DFT results

According to ωB97M-V/SMD//B3LYP-D4, the aqueous-phase reaction of NH₂O⁻ with SiHF₂-SiH₃ (Si cluster model) that breaks the Si-Si bond (3 additional explicit water molecules, 1 M etchant, associative mechanism) (remark: this method missed its lab check) has a gas-phase electronic part of the Gibbs energy barrier at 25 °C of 69.8 kJ/mol, a continuum solvation part of the Gibbs energy barrier at 25 °C of -30.1 kJ/mol, a zero-point part of the Gibbs energy barrier at 25 °C of 2.7 kJ/mol, a thermal enthalpy part of the Gibbs energy barrier at 25 °C of -4.0 kJ/mol and an entropic (-TΔS) part of the Gibbs energy barrier at 25 °C of 10.4 kJ/mol.
At the ωB97M-V/SMD//B3LYP-D4 level, the rupture of the Si–N linkage of Si(NHSiH₃)(NH₂)₂–NHSiH₃ (a molecular model of silicon nitride) by H₃PO₄ and H₃O⁺ acting together in water (3 additional explicit water molecules, 1 M preassociated etchant, associative pathway) (remark: this method missed its lab check; probably overstates the barrier, as another protonated group would leave first; ωB97M-V's Si-N barriers are far below those from measured etch rates) shows a gas-phase electronic part of the Gibbs energy barrier at 25 °C of 100.5 kJ/mol, a continuum solvation part of the Gibbs energy barrier at 25 °C of -65.8 kJ/mol, a zero-point part of the Gibbs energy barrier at 25 °C of -2.4 kJ/mol, a thermal enthalpy part of the Gibbs energy barrier at 25 °C of -5.1 kJ/mol and an entropic (-TΔS) part of the Gibbs energy barrier at 25 °C of 10.5 kJ/mol.
According to ωB97M-V/SMD//B3LYP-D4, the aqueous cleavage of the Si-C bond of Si(OH)2F-CH2SiH3 (a cluster model of SiC or SiCO) by water (helped by ethylenediamine) (3 additional explicit water molecules, 1 M etchant, associative mechanism) (remark: this method missed its lab check) has a gas-phase electronic part of the Gibbs energy barrier at 25 °C of 144.4 kJ/mol, a continuum solvation part of the Gibbs energy barrier at 25 °C of -89.6 kJ/mol, a zero-point part of the Gibbs energy barrier at 25 °C of 9.4 kJ/mol, a thermal enthalpy part of the Gibbs energy barrier at 25 °C of -1.2 kJ/mol and an entropic (-TΔS) part of the Gibbs energy barrier at 25 °C of 56.1 kJ/mol.
At the ωB97M-V/SMD//B3LYP-D4 level, the aqueous cleavage of the Mo-O bond of MoO2(OH)-OMoO2OH (a cluster model of MoO3) by H3PO4 (3 further explicit waters, etchant at 1 mol/L, a path on which the metal first binds the new group) (remark: this method missed its lab check; the metal has fewer neighbors than in many solids, so may react far more easily than its film; the metal may hold too few waters; ωB97M-V's barriers on metals are below measured ones; forms with a further bridge, which can be much lower, were left out) shows a gas-phase electronic part of the Gibbs energy barrier at 25 °C of 9.0 kJ/mol, a continuum solvation part of the Gibbs energy barrier at 25 °C of 38.0 kJ/mol, a zero-point part of the Gibbs energy barrier at 25 °C of -9.9 kJ/mol, a thermal enthalpy part of the Gibbs energy barrier at 25 °C of 0.3 kJ/mol and an entropic (-TΔS) part of the Gibbs energy barrier at 25 °C of -1.7 kJ/mol.
At the ωB97M-V/SMD//B3LYP-D4 level, aqueous-phase Ti–O bond breaking by the HF₂⁻ anion in titanium silicate modeled by the TiF₃-OSi(OH)₃ cluster (1 M etchant, 3 more waters treated explicitly, bond from the metal to the incoming group forms first) (remark: this method missed its lab check; the metal has fewer neighbors than in many solids, so may react far more easily than its film; the metal may hold too few waters; ωB97M-V's barriers on metals are below measured ones; forms with a further bridge, which can be much lower, were left out) shows a gas-phase electronic part of the Gibbs energy barrier at 25 °C of 3.3 kJ/mol, a continuum solvation part of the Gibbs energy barrier at 25 °C of 30.3 kJ/mol, a zero-point part of the Gibbs energy barrier at 25 °C of 0.2 kJ/mol, a thermal enthalpy part of the Gibbs energy barrier at 25 °C of -2.5 kJ/mol and an entropic (-TΔS) part of the Gibbs energy barrier at 25 °C of 4.7 kJ/mol.
At the ωB97M-V/SMD//B3LYP-D4 level, splitting of Si(CH₃)₂(OH)–OSi(OH)₃ (a cluster mimicking low-k organosilica) at the Si–O bond by H₃PO₄ and H₃O⁺ acting together in water (3 additional explicit water molecules, 1 M preassociated etchant, associative pathway) (remark: this method missed its lab check) shows a gas-phase electronic part of the Gibbs energy barrier at 25 °C of 27.3 kJ/mol, a continuum solvation part of the Gibbs energy barrier at 25 °C of 0.8 kJ/mol, a zero-point part of the Gibbs energy barrier at 25 °C of 9.5 kJ/mol, a thermal enthalpy part of the Gibbs energy barrier at 25 °C of -1.9 kJ/mol and an entropic (-TΔS) part of the Gibbs energy barrier at 25 °C of 61.8 kJ/mol.
At the ωB97M-V/SMD//B3LYP-D4 level, Si(NH₂)F₂-N(SiH₃)₂ + HO₂⁻ (O-O intact) in aqueous solution, Si-N bond cleavage (silicon nitride cluster model) (3 additional explicit water molecules, 1 M etchant, associative mechanism) (remark: this method missed its lab check; probably overstates the barrier, as another protonated group would leave first; ωB97M-V's Si-N barriers are far below those from measured etch rates) shows a gas-phase electronic part of the Gibbs energy barrier at 25 °C of 107.3 kJ/mol, a continuum solvation part of the Gibbs energy barrier at 25 °C of -45.4 kJ/mol, a zero-point part of the Gibbs energy barrier at 25 °C of -5.7 kJ/mol, a thermal enthalpy part of the Gibbs energy barrier at 25 °C of 0.3 kJ/mol and an entropic (-TΔS) part of the Gibbs energy barrier at 25 °C of -4.0 kJ/mol.
At the ωB97M-V/SMD//B3LYP-D4 level, Ge-Si bond oxidation by H₂O₂(aq) (SiGe under native oxide, cluster model Ge(OSiH₃)₂(SiH₃)-SiH₃) (3 more waters included explicitly, 1 mol dm⁻³ etchant, oxidation proceeds stepwise) (remark: this method missed its lab check; ωB97M-V's barriers for Ge and SiGe are far above those from measured etch rates) shows a gas-phase electronic part of the Gibbs energy barrier at 25 °C of 14.1 kJ/mol, a continuum solvation part of the Gibbs energy barrier at 25 °C of 15.6 kJ/mol, a zero-point part of the Gibbs energy barrier at 25 °C of 0.8 kJ/mol, a thermal enthalpy part of the Gibbs energy barrier at 25 °C of -1.1 kJ/mol and an entropic (-TΔS) part of the Gibbs energy barrier at 25 °C of 55.4 kJ/mol.